Computed values

BaCdS2O8 in R-3 by MS-PBEl -> calculated Eg^dir 5.352 eV
NaGeBiTe3 in P3m1, uniaxial [0001] strain of +2%, laterally clamped by r2SCAN -> calculated Eg^dir 1.360 eV
CaGaAsO in P63mc by HSE06 -> calculated Eg^dir 2.482 eV, hole effective mass (harmonic mean over directions) 0.228 m_0
YRhH6 in R-3m by DD-PBE0 -> calculated Eg^dir 2.732 eV
In3Ga2As2Sb3 in C2, on the lattice of In3Ga2P2Sb3 by HSE06 -> calculated Eg^dir 0.747 eV
As2SeSBr2 in Pm by r2SCAN+D3(BJ) -> calculated Eg^dir 1.370 eV
ordered Ga0.5In0.5As in Pmc21 by evGW0@r2SCAN -> calculated Eg^dir 0.760 eV [experiment: Ga0.5In0.5As (alloy, F-43m): band gap 0.72 eV (polycrystal, 300 K, direct, n = 5e16 to 2.5e18 cm-3, photoconductivity)]
HgSiCl6 in R-3 by evGW0@r2SCAN -> calculated Eg^dir 3.812 eV
Rb2HgSe2 in C2/m by PBEsol -> calculated Eg^dir 1.446 eV
wurtzite ZnSe in P63mc, -2.25% strain applied along the [1-100] axis by HISS -> calculated Eg^dir 2.843 eV, hole effective mass (harmonic mean over directions) 0.376 m_0, strain energy 3.084 meV per atom, stress along the uniaxial loading direction (positive for tension) -1.918 GPa [experiment: unstrained ZnSe (wurtzite, P63mc): band gap 2.8 eV (0 K, direct); unstrained ZnSe (zincblende, F-43m): hole mass 0.6 m_e (300 K)]
Zn2Pb2GeO8 in C2/m by HSE06 -> calculated Eg^dir 1.869 eV
KAuC2N2 in R-3m by TASK -> calculated Eg^dir 5.189 eV
LaScAg2Cd2Sb4 in P3m1 by SCAN (remark: doubtful: the gap is so narrow that the bands may be crossed or inverted) -> calculated Eg^dir 0.469 eV
InSc3O6 in Cm, constrained to the InGa3O6 lattice by PBEsol -> calculated Eg^dir 3.793 eV
ZnCN2 in R-3m by HSE06 -> calculated Eg^dir 4.792 eV
ordered Cd0.5Zn0.5Te in P-4m2, +3% strain applied along the [110] axis by r2SCAN -> calculated Eg^dir 1.258 eV
LiAs3O8 in C2/m, +3% biaxial strain in the (001) plane, other dimensions held by HSE06 -> calculated Eg^dir 2.724 eV
PdGeS4 in P2/m by r2SCAN+D3(BJ) -> calculated Eg^dir 0.756 eV
Ca2Mg2SiGe in Pmc21 by B3LYP (remark: doubtful) -> calculated Eg^dir 0.924 eV, median energy of optical excitations 3.344 eV
AgNa2VSe4 in I-42m, on the lattice of KNa2VSe4 by r2SCAN -> calculated Eg^dir 0.669 eV
YHf2NbO8 in I-4m2 by RS-DDH -> calculated Eg^dir 4.621 eV
Ga2Al4P3Sb3 in P-4m2, -3.6% (001) biaxial strain by TASK -> calculated Eg^dir 1.399 eV
C6H8Al2O4 in P-1 by HSE06+D3(BJ) -> calculated Eg^dir 4.404 eV
3R-MoS2 in R3m by r2SCAN50 -> calculated Eg^dir 4.531 eV